formula & space group & functional & bulk modulus [GPa] & measured \\
\hline
AlSi5Sn18Zr30 & R-3m, rhombohedral & r²SCAN & 116 & - \\
Al6Th5 & Cmmm, orthorhombic & r²SCAN & 78 & - \\
Ba2O3Pt & Immm, orthorhombic & r²SCAN & 101 & - \\
tungstenite (S2W) & P63/mmc, hexagonal & r²SCAN & 44 & bulk modulus = 61 GPa \\
X1-Gd2O5Si & - & r²SCAN & 138 & - \\
MoZn5 & Immm, orthorhombic & r²SCAN & 127 & - \\
HgTe3Zn2 & Imm2, orthorhombic & r²SCAN+rVV10 & 49 & - \\
CuNiSbSn & Pmma, orthorhombic & r²SCAN & 104 & - \\